When a substitutional Zr impurity at the Hf site next to a substitutional N impurity at the O site in monoclinic hafnium(IV) oxide (charge +2, spin 1/2, on the O site with 3 Hf at a mean 2.08 Å, about C1 symmetry, nucleus: O with 1 N at 1.38 Å, 2 Hf at 2.26 to 2.28 Å and 1 Zr at 2.28 Å, 1.38 Å from the atom with the most spin) is calculated with r2SCAN on HSE06 geometries, the C_Q(¹⁷O) is -11.6 MHz and the Voronoi spin population of the atom is 0.121 electrons.